Simulation summary

- HZO (space group #7), nearest-neighbor V$_\text{O}$–La$_\text{Hf}$ pair, polar orthorhombic phase, Hf and Zr in alternate (001) planes, charge +2, spin 1/2, on the O site with 2 Hf and 1 Zr at a mean 2.11 Å, about C1 symmetry, nucleus: O with 2 Hf at 2.05 to 2.12 Å and 1 Zr at 2.16 Å, 2.68 Å from the atom with the most spin: DFT-HSE06 (remark: the defect's images may have set the spin's place) ¹⁷O A$_{iso}$ -6.67 MHz, ¹⁷O anisotropic hfi parameter (A∥ − a)/2 -7.24 MHz, ¹⁷O quadrupolar coupling constant C$_{Q}$ 0.96 MHz, EFG asymmetry parameter η 0.67, N↑ − N↓ in the atom's Voronoi cell 0.040 electrons, N$_{s}$↑ − N$_{s}$↓ in the atom's PAW sphere 0.001 electrons
- θ-alumina, point defect Mg$_\text{Al}$, charge 0, spin 1/2, on the Al site with 6 O at a mean 1.93 Å, about C1 symmetry, nucleus: O with 2 Al at 1.83 to 1.96 Å and 1 Mg at 2.12 Å, with the most spin: PBEsol on HSE06 geometries (remark: HSE06, which gave the structure, may spread the hole too far) ¹⁷O A$_{iso}$ -17.6 MHz, ¹⁷O anisotropic hfi parameter (A∥ − a)/2 -64.7 MHz, ¹⁷O quadrupolar coupling constant C$_{Q}$ -6.03 MHz, N↑ − N↓ in the atom's Voronoi cell 0.437 electrons
- monoclinic zirconia, nearest-neighbor Y$_\text{Zr}$–N$_\text{O}$ pair, charge -1, spin 1/2, on the O site with 4 Zr at a mean 2.21 Å, about C1 symmetry, nucleus: O with 3 Zr at 2.14 to 2.21 Å and 1 Y at 2.25 Å, 2.75 Å from the atom with the most spin: DD-PBE0 on HSE06 geometries (remark: this charge is never the stable one) ¹⁷O A$_{iso}$ -6.38 MHz, ¹⁷O anisotropic hfi parameter (A∥ − a)/2 -4.18 MHz, ¹⁷O quadrupolar coupling constant C$_{Q}$ 1.30 MHz, N↑ − N↓ in the atom's Voronoi cell 0.022 electrons
- monoclinic hafnium oxide (space group #14), nearest-neighbor Cu$_\text{i}$–Sr$_\text{Hf}$ pair, charge 0, spin 1/2, about C1 symmetry, nucleus: O with 1 Cu at 1.92 Å and 3 Hf at 2.13 to 2.20 Å, 1.92 Å from the atom with the most spin: PBEsol on HSE06 geometries ¹⁷O A$_{iso}$ -28.2 MHz, ¹⁷O anisotropic hfi parameter (A∥ − a)/2 -19.3 MHz, ¹⁷O quadrupolar coupling constant C$_{Q}$ -3.49 MHz, N↑ − N↓ in the atom's Voronoi cell 0.115 electrons
- magnesium oxide (space group #225), nearest-neighbor Na$_\text{Mg}$–Li$_\text{Mg}$ pair, charge 0, spin 1, about C2v symmetry, nucleus: O with 5 Mg at 2.07 to 2.13 Å and 1 Li at 2.11 Å, 3.02 Å from the atom with the most spin, mean of 2 alike: PBEsol on HSE06 geometries (remark: HSE06, which gave the structure, may spread the hole too far) ¹⁷O A$_{iso}$ -2.15 MHz, ¹⁷O anisotropic hfi parameter (A∥ − a)/2 -5.14 MHz, ¹⁷O quadrupolar coupling constant C$_{Q}$ -1.10 MHz, N↑ − N↓ in the atom's Voronoi cell 0.098 electrons
- β-Ga2O3 (space group C2/m), C on O's site next to C on O's site, charge +1, spin 1/2, on the O site with 3 Ga at a mean 1.91 Å and the O site with 3 Ga at a mean 1.91 Å, about Ci symmetry, nucleus: O with 3 Ga at 1.83 to 1.92 Å, 2.9 Å from the atom with the most spin, mean of 2 alike: DD-PBE0 on HSE06 geometries ¹⁷O A$_{iso}$ -7.04 MHz, ¹⁷O anisotropic hfi parameter (A∥ − a)/2 -2.19 MHz, ¹⁷O quadrupolar coupling constant C$_{Q}$ 6.52 MHz, N↑ − N↓ in the atom's Voronoi cell 0.011 electrons
- HfSiO4 (space group I41/amd), F on O's site next to Si on Hf's site, charge 0, spin 1/2, about C1 symmetry, nucleus: O with 1 Si at 1.61 Å and 1 Hf at 2.04 Å, 2.49 Å from the atom with the most spin: DD-PBE0 on HSE06 geometries ¹⁷O A$_{iso}$ -27.6 MHz, ¹⁷O anisotropic hfi parameter (A∥ − a)/2 -5.89 MHz, ¹⁷O quadrupolar coupling constant C$_{Q}$ -3.29 MHz, N↑ − N↓ in the atom's Voronoi cell 0.042 electrons
- A-type lanthanum oxide, nearest-neighbor V$_\text{O}$–Zr$_\text{La}$ pair, charge +2, spin 1/2, on the O site with 4 La at a mean 2.39 Å, about C3v symmetry, nucleus: O with 1 Zr at 2.14 Å and 3 La at 2.40 to 2.49 Å, 2.4 Å from the atom with the most spin, mean of 3 alike: DFT-HSE06 ¹⁷O A$_{iso}$ -4.09 MHz, ¹⁷O anisotropic hfi parameter (A∥ − a)/2 -1.33 MHz, ¹⁷O quadrupolar coupling constant C$_{Q}$ -0.76 MHz, EFG asymmetry parameter η 0.48, N↑ − N↓ in the atom's Voronoi cell 0.042 electrons, l = 1 component of the spin population in the atom's PAW sphere 0.003 electrons